DFT results

Ta$_{6}$PtAl (Pm$\bar{3}$); PBEsol; Poisson's ratio (Hill average) 0.299; longitudinal speed of sound in a polycrystal 4.714 km/s; transverse speed of sound in a polycrystal 2.526 km/s; elastic Debye temperature 326.7 K
WTi2S6 (P-31m); r2SCAN (remark: doubtful); spin polarisation near the Fermi level 62.68 %
Fe$_{2}$CoPt$_{3}$ (P2/m); LDA; formation energy -0.12 eV per atom
Ti$_{5}$C$_{2}$N$_{3}$ (Immm), (001) in-plane biaxial strain of +3%, no out-of-plane cell relaxation; PBEsol; density of states within about 0.2 eV of the Fermi level 0.365 states/eV per atom; energy relative to the unstrained cell 35.29 meV/atom; mean in-plane stress, positive in tension 18.54 GPa
NaAlSe$_{2}$ (P$\bar{3}$m1); PBEsol; density 4.146 g/cm³; mean distance to the nearest neighbour 2.673 Å; lattice constant a 3.727 Å; lattice constant c 6.922 Å; mean distance from the Se site to its 3 nearest neighbours 2.574 Å
TiFe4Ir (F-43m), -1.2% uniaxial strain along [001]; rVV10; magnetic moment 1.18 μB per atom
Hf$_{3}$Si$_{2}$ (P4/mbm); r²SCAN+SOC; formation energy -0.85 eV per atom
TiNiAgAl (F$\bar{4}$3m); r2SCAN; volume 14.3 Å³ per atom
Mo$_{2}$Al$_{3}$ (I4/mmm); HISS; volume 15.1 Å³ per atom
K$_{2}$PbCd$_{2}$Te$_{4}$ (C2/m); r²SCANh; calculated band gap 1.91 eV
V$_{5}$OsSi$_{2}$ (P$\bar{4}$m2); HISS+SOC; calculated band gap 0.00 eV
RbTlSc2S4 (P-6m2); r2SCAN; volume 23.8 Å³ per atom